DFT results

Calculations on ScMgNiGa (F-43m) with DFT-r2SCAN yield an interband contribution to ε_2 at 0.5 eV of 60, an interband contribution to ε_2 at 0.75 eV of 52, an interband contribution to ε_2 at 1 eV of 30, an interband contribution to ε_2 at 1.25 eV of 15, an interband contribution to ε_2 at 1.5 eV of 10 and an interband contribution to ε_2 at 2 eV of 8.1.

Calculations on NbV2In (P4/mmm) with DFT-r2SCAN yield an interband contribution to ε_2 at 0.5 eV of 23, an interband contribution to ε_2 at 0.75 eV of 22, an interband contribution to ε_2 at 1 eV of 23, an interband contribution to ε_2 at 1.25 eV of 29, an interband contribution to ε_2 at 1.5 eV of 25 and an interband contribution to ε_2 at 2 eV of 25.